Simulation summary

θ-Al₂O₃, Crᵢ, in the lowest form on its migration path by PBEsol (remark: a rival form or path lies close; not checked against measurements) -> relaxation volume (charge 0) 17.0 Å³
monoclinic HfO2 (space group P21/c), Sn on Hf's site next to interstitial Cu, in its lowest form at each charge by DD-r2SCAN (remark: not checked against measurements) -> relaxation volume (charge +2, Fermi level at the valence band top) 6.1 Å³, relaxation volume (charge +2, Fermi level at the conduction band bottom) 8.6 Å³